Crystal  Symmetry  System  Method  Remark  Result
Nb2Ta3TiC3  No. 156  neutral missing Ti atom, supercell of 36 atoms  optB88-vdW  -  density of states within about 0.4 eV of the Fermi energy 0.502 states/eV per atom
CrWN2  Cm  Co substituting for Cr, 1 in 8  vdW-DF-cx  -  density of states within about 0.4 eV of the Fermi energy 0.424 states/eV per atom; spin polarization ratio near the Fermi energy 5.10 %; total magnetic moment per cell 1.209 μB; maximum local spin moment 2.370 μB
Ni2Ru4Lu5Y  No. 139  -  HISS  -  density of states within about 0.4 eV of the Fermi energy 0.356 states/eV per atom; formation energy referenced to the P4/mmm phases of Y3Ru2Ni and Lu3Ru2Ni 3.220 meV/atom
Hf2TiRh2NiAl3  Amm2  -  r²SCAN+SOC  -  density of states within about 0.4 eV of the Fermi energy 0.464 states/eV per atom
NiPtCo2Fe6  No. 99  Mn substituting for Fe (next to 4 Fe and 4 Ni), 16.7% Mn doping  PBEsol  -  density of states within about 0.4 eV of the Fermi energy 0.946 states/eV per atom; spin polarization ratio near the Fermi energy -25.96 %; total magnetic moment per cell 19.45 μB; maximum local spin moment 2.911 μB
Ti5InGa2  I4/mcm  neutral In-on-Ti antisite (11-fold site), 32-atom cell  HSE06  -  density of states within about 0.4 eV of the Fermi energy 0.708 states/eV per atom
InPt2La2  No. 127  Ga substituting for In, 1 out of 6  r²SCAN-L  -  density of states within about 0.4 eV of the Fermi energy 0.642 states/eV per atom
In3Pt12Ta  No. 123  -  PBEsol  -  density of states within about 0.4 eV of the Fermi energy 0.497 states/eV per atom
Rh2PdS4  No. 141  neutral S antisite on the Rh site, supercell of 28 atoms  MS-PBEl  -  density of states within about 0.4 eV of the Fermi energy 0.480 states/eV per atom
fluorite-type Sn2Pt  -  -  HSE03  -  density of states within about 0.4 eV of the Fermi energy 0.295 states/eV per atom
PtLa4SeS2  No. 10  neutral missing S atom (site 2 of 2), supercell of 32 atoms  GAM  -  density of states within about 0.4 eV of the Fermi energy 1.289 states/eV per atom
SnCuAgTe3  No. 11  -  r²SCAN-L  -  density of states within about 0.4 eV of the Fermi energy 0.512 states/eV per atom
Cu2SiSe4  No. 121  neutral Cu antisite on the Si site, supercell of 35 atoms  r²SCAN+D4  -  density of states within about 0.4 eV of the Fermi energy 0.685 states/eV per atom
B2 CoAl  Pm-3m  -  optB88-vdW  -  density of states within about 0.4 eV of the Fermi energy 0.475 states/eV per atom
Ta4V4Ga3Ge  P2/m  -  PBEsol  -  density of states within about 0.4 eV of the Fermi energy 0.732 states/eV per atom; isotropic shear modulus μ (Hill approximation) 108.2 GPa; VRH Young's modulus 274.6 GPa; highest Γ-point phonon frequency of the simulation cell 413.5 cm⁻¹; formation energy referenced to the Imma phases of TaVGa and TaVGe -8.698 meV/atom; VRH Poisson's ratio 0.269
NbSe2  P63/mmc  Hf substituting for Nb (site 1 of 2), 1 in 12  LDA  -  density of states within about 0.4 eV of the Fermi energy 0.610 states/eV per atom
MoNbHf4C6  No. 38  -  HISS+SOC  -  density of states within about 0.4 eV of the Fermi energy 0.348 states/eV per atom
Cu3NiMg2  No. 166  neutral missing Cu atom, supercell of 24 atoms  r2SCAN  -  density of states within about 0.4 eV of the Fermi energy 0.411 states/eV per atom
TiZrTe4  No. 10  Ru substituting for Ti, 1 out of 4  r²SCAN+rVV10  -  density of states within about 0.4 eV of the Fermi energy 0.359 states/eV per atom
Mo2V2S5Te3  Cm  -  HSE03  -  density of states within about 0.4 eV of the Fermi energy 0.371 states/eV per atom
Fe2MnSi  No. 225  Bi substituting for Si, 1 out of 8  r²SCAN+rVV10  doubtful: the run may have ended in a false, metastable or unconverged electronic or spin state  density of states within about 0.4 eV of the Fermi energy 0.932 states/eV per atom; spin polarization ratio near the Fermi energy -22.78 %; total magnetic moment per cell 47.6 μB; maximum local spin moment 2.662 μB
Cu3AsS4  No. 215  Se substituting for As, 1 out of 4  OFR2  -  density of states within about 0.4 eV of the Fermi energy 0.432 states/eV per atom
Pt4SSe7  No. 156  -  SOGGA  -  density of states within about 0.4 eV of the Fermi energy 0.237 states/eV per atom
Zn2Pt3Ti2  No. 166  Ga substituting for Zn, 1 out of 8  rev-vdW-DF2  -  density of states within about 0.4 eV of the Fermi energy 0.588 states/eV per atom